First-principles data

SiClI3/TiSi2(021) adsorption system (C49 phase, Si outermost layer, axes ordered a < c < b) by r2SCAN+rVV10//rev-vdW-DF2 (remark: the same calculation in rev-vdW-DF2 missed its lab check on binding energies; some starts fell apart, so it may be short-lived) => free energy of adsorption with harmonic vibrational contributions at 200 °C and 10 Pa 0.77 eV, free energy of adsorption with harmonic vibrational contributions at 300 °C and 10 Pa 1.04 eV, free energy of adsorption with harmonic vibrational contributions at 400 °C and 10 Pa 1.30 eV
WI3* on Si-terminated t-WSi2(112) by optB88-vdW//rev-vdW-DF2 (remark: the same calculation in rev-vdW-DF2 missed its lab check on binding energies) => free energy of adsorption with harmonic vibrational contributions at 200 °C and 10 Pa -4.36 eV, free energy of adsorption with harmonic vibrational contributions at 300 °C and 10 Pa -4.06 eV, free energy of adsorption with harmonic vibrational contributions at 400 °C and 10 Pa -3.77 eV
Al(C2H5)2Cp adsorbed on Al/Ni-terminated NiAl(110) by optB88-vdW//rev-vdW-DF2 (remark: the same calculation in rev-vdW-DF2 missed its lab check on binding energies; some starts fell apart, so it may be short-lived) => free energy of adsorption with harmonic vibrational contributions at 200 °C and 10 Pa 0.26 eV, free energy of adsorption with harmonic vibrational contributions at 300 °C and 10 Pa 0.57 eV, free energy of adsorption with harmonic vibrational contributions at 400 °C and 10 Pa 0.88 eV
MoOCl4 adsorbed on the Mo(110) surface by rev-vdW-DF2 (remark: this method missed its lab check on binding energies; some starts fell apart, so it may be short-lived) => free energy of adsorption with harmonic vibrational contributions at 200 °C and 10 Pa -4.72 eV, free energy of adsorption with harmonic vibrational contributions at 300 °C and 10 Pa -4.45 eV, free energy of adsorption with harmonic vibrational contributions at 400 °C and 10 Pa -4.18 eV
CH3C(CH2)OH adsorbed on Ni/Si-terminated NiSi(111) by r2SCAN+rVV10//rev-vdW-DF2 (remark: the same calculation in rev-vdW-DF2 missed its lab check on binding energies) => free energy of adsorption with harmonic vibrational contributions at 200 °C and 10 Pa -0.67 eV, free energy of adsorption with harmonic vibrational contributions at 300 °C and 10 Pa -0.37 eV, free energy of adsorption with harmonic vibrational contributions at 400 °C and 10 Pa -0.08 eV
Al(acac)I2 adsorbed on Al/Rh-terminated RhAl(110), acac: acetylacetonate by r2SCAN+rVV10//rev-vdW-DF2 (remark: the same calculation in rev-vdW-DF2 missed its lab check on binding energies; an adsorbate has partly split; some starts fell apart, so it may be short-lived) => free energy of adsorption with harmonic vibrational contributions at 200 °C and 10 Pa -2.04 eV, free energy of adsorption with harmonic vibrational contributions at 300 °C and 10 Pa -1.75 eV, free energy of adsorption with harmonic vibrational contributions at 400 °C and 10 Pa -1.47 eV
CH3CN adsorbed on the Co(0001) surface by rev-vdW-DF2 (remark: this method missed its lab check on binding energies) => free energy of adsorption with harmonic vibrational contributions at 200 °C and 10 Pa -0.53 eV, free energy of adsorption with harmonic vibrational contributions at 300 °C and 10 Pa -0.28 eV, free energy of adsorption with harmonic vibrational contributions at 400 °C and 10 Pa -0.02 eV
CH3C(CH2)OH adsorbed on the Ni(111) surface by r2SCAN+rVV10//rev-vdW-DF2 (remark: the same calculation in rev-vdW-DF2 missed its lab check on binding energies) => free energy of adsorption with harmonic vibrational contributions at 200 °C and 10 Pa -0.01 eV, free energy of adsorption with harmonic vibrational contributions at 300 °C and 10 Pa 0.25 eV, free energy of adsorption with harmonic vibrational contributions at 400 °C and 10 Pa 0.52 eV
H2 adsorbate on Si-terminated RhSi(011) with the MnP structure (lattice axes b < a < c) by r2SCAN+rVV10//rev-vdW-DF2 (remark: the same calculation in rev-vdW-DF2 missed its lab check on binding energies) => free energy of adsorption with harmonic vibrational contributions at 200 °C and 10 Pa 0.66 eV, free energy of adsorption with harmonic vibrational contributions at 300 °C and 10 Pa 0.79 eV, free energy of adsorption with harmonic vibrational contributions at 400 °C and 10 Pa 0.93 eV
CF2O adsorbed on Ir(211) by RPBE//rev-vdW-DF2 (remark: the same calculation in rev-vdW-DF2 missed its lab check on binding energies) => free energy of adsorption with harmonic vibrational contributions at 200 °C and 10 Pa 0.82 eV, free energy of adsorption with harmonic vibrational contributions at 300 °C and 10 Pa 1.07 eV, free energy of adsorption with harmonic vibrational contributions at 400 °C and 10 Pa 1.33 eV
C2H6* on Si-terminated t-MoSi2(112) by optB88-vdW//rev-vdW-DF2 (remark: the same calculation in rev-vdW-DF2 missed its lab check on binding energies) => free energy of adsorption with harmonic vibrational contributions at 200 °C and 10 Pa 0.66 eV, free energy of adsorption with harmonic vibrational contributions at 300 °C and 10 Pa 0.84 eV, free energy of adsorption with harmonic vibrational contributions at 400 °C and 10 Pa 1.03 eV
SiF4 adsorbed on Ru(0001) by rev-vdW-DF2 (remark: this method missed its lab check on binding energies) => free energy of adsorption with harmonic vibrational contributions at 200 °C and 10 Pa 0.86 eV, free energy of adsorption with harmonic vibrational contributions at 300 °C and 10 Pa 1.06 eV, free energy of adsorption with harmonic vibrational contributions at 400 °C and 10 Pa 1.27 eV
SiBr3N(CH3)2(ads) on NbSi2(10-12) with Si termination by r2SCAN+rVV10//rev-vdW-DF2 (remark: the same calculation in rev-vdW-DF2 missed its lab check on binding energies) => free energy of adsorption with harmonic vibrational contributions at 200 °C and 10 Pa 0.64 eV, free energy of adsorption with harmonic vibrational contributions at 300 °C and 10 Pa 0.93 eV, free energy of adsorption with harmonic vibrational contributions at 400 °C and 10 Pa 1.21 eV
CH3Cl adsorbed on the Rh(111) surface by rev-vdW-DF2 (remark: this method missed its lab check on binding energies) => free energy of adsorption with harmonic vibrational contributions at 200 °C and 10 Pa 0.49 eV, free energy of adsorption with harmonic vibrational contributions at 300 °C and 10 Pa 0.71 eV, free energy of adsorption with harmonic vibrational contributions at 400 °C and 10 Pa 0.92 eV
cyclo[CH(SiCl3)CHCHCHCH] on Ru/Si-terminated RuSi(110) in the CsCl structure type by optB88-vdW//rev-vdW-DF2 (remark: the same calculation in rev-vdW-DF2 missed its lab check on binding energies) => free energy of adsorption with harmonic vibrational contributions at 200 °C and 10 Pa 0.15 eV, free energy of adsorption with harmonic vibrational contributions at 300 °C and 10 Pa 0.45 eV, free energy of adsorption with harmonic vibrational contributions at 400 °C and 10 Pa 0.75 eV
CH3NH2 surface species on ScSi(010) with Sc and Si in the topmost layer (axis lengths c < a < b) by r2SCAN+rVV10//rev-vdW-DF2 (remark: the same calculation in rev-vdW-DF2 missed its lab check on binding energies; the program warned about an electronic state) => free energy of adsorption with harmonic vibrational contributions at 200 °C and 10 Pa -0.04 eV, free energy of adsorption with harmonic vibrational contributions at 300 °C and 10 Pa 0.19 eV, free energy of adsorption with harmonic vibrational contributions at 400 °C and 10 Pa 0.42 eV
Al(CH3)2Cp adsorbed on Al/Sc-terminated Al3Sc(111) by r2SCAN+rVV10//rev-vdW-DF2 (remark: the same calculation in rev-vdW-DF2 missed its lab check on binding energies) => free energy of adsorption with harmonic vibrational contributions at 200 °C and 10 Pa -0.02 eV, free energy of adsorption with harmonic vibrational contributions at 300 °C and 10 Pa 0.27 eV, free energy of adsorption with harmonic vibrational contributions at 400 °C and 10 Pa 0.56 eV
cyclo[CH(SiH3)CHCHCHCH]/IrSi(011), Si-terminated (axes b < a < c) by r2SCAN+rVV10//rev-vdW-DF2 (remark: the same calculation in rev-vdW-DF2 missed its lab check on binding energies; some starts fell apart, so it may be short-lived) => free energy of adsorption with harmonic vibrational contributions at 200 °C and 10 Pa -0.61 eV, free energy of adsorption with harmonic vibrational contributions at 300 °C and 10 Pa -0.31 eV, free energy of adsorption with harmonic vibrational contributions at 400 °C and 10 Pa -0.02 eV
SiBr3I adsorbed on the Si-terminated TiSi(210) surface (b < c < a) by optB88-vdW//rev-vdW-DF2 (remark: the same calculation in rev-vdW-DF2 missed its lab check on binding energies; some starts fell apart, so it may be short-lived) => free energy of adsorption with harmonic vibrational contributions at 200 °C and 10 Pa 0.27 eV, free energy of adsorption with harmonic vibrational contributions at 300 °C and 10 Pa 0.53 eV, free energy of adsorption with harmonic vibrational contributions at 400 °C and 10 Pa 0.80 eV
AlBr2I adsorbed on Al-terminated γ-TiAl(110) by RPBE//rev-vdW-DF2 (remark: the same calculation in rev-vdW-DF2 missed its lab check on binding energies) => free energy of adsorption with harmonic vibrational contributions at 200 °C and 10 Pa 0.08 eV, free energy of adsorption with harmonic vibrational contributions at 300 °C and 10 Pa 0.35 eV, free energy of adsorption with harmonic vibrational contributions at 400 °C and 10 Pa 0.62 eV
CH3C(CH2)NH2/δ-Ni2Si(100) (Ni-terminated, axes b < a < c) by RPBE//rev-vdW-DF2 (remark: the same calculation in rev-vdW-DF2 missed its lab check on binding energies) => free energy of adsorption with harmonic vibrational contributions at 200 °C and 10 Pa 0.59 eV, free energy of adsorption with harmonic vibrational contributions at 300 °C and 10 Pa 0.88 eV, free energy of adsorption with harmonic vibrational contributions at 400 °C and 10 Pa 1.16 eV
HI(ads) on CoSi2(111) with Si termination by r2SCAN+rVV10//rev-vdW-DF2 (remark: the same calculation in rev-vdW-DF2 missed its lab check on binding energies; some starts fell apart, so it may be short-lived) => free energy of adsorption with harmonic vibrational contributions at 200 °C and 10 Pa 0.77 eV, free energy of adsorption with harmonic vibrational contributions at 300 °C and 10 Pa 0.98 eV, free energy of adsorption with harmonic vibrational contributions at 400 °C and 10 Pa 1.18 eV
PF3 adsorbed on the Pt(111) surface by optB88-vdW//rev-vdW-DF2 (remark: the same calculation in rev-vdW-DF2 missed its lab check on binding energies) => free energy of adsorption with harmonic vibrational contributions at 200 °C and 10 Pa -0.43 eV, free energy of adsorption with harmonic vibrational contributions at 300 °C and 10 Pa -0.17 eV, free energy of adsorption with harmonic vibrational contributions at 400 °C and 10 Pa 0.07 eV
cyclo[C(CH2CH3)CH2CH2CH2CH] adsorbed on Al/Co-terminated CoAl(110) by optB88-vdW//rev-vdW-DF2 (remark: the same calculation in rev-vdW-DF2 missed its lab check on binding energies) => free energy of adsorption with harmonic vibrational contributions at 200 °C and 10 Pa 0.34 eV, free energy of adsorption with harmonic vibrational contributions at 300 °C and 10 Pa 0.63 eV, free energy of adsorption with harmonic vibrational contributions at 400 °C and 10 Pa 0.91 eV